Calculated properties

Q: What does CCSD(T)//ωB97X-D3(BJ) give for the gas-phase dissociative electron attachment e⁻ + InMe3(NCMe) → InMe2(NCMe) + CH3⁻ (NCMe: acetonitrile) (remark: not checked against measurements)?
A: The thermochemical threshold at 0 K is 2.78 eV.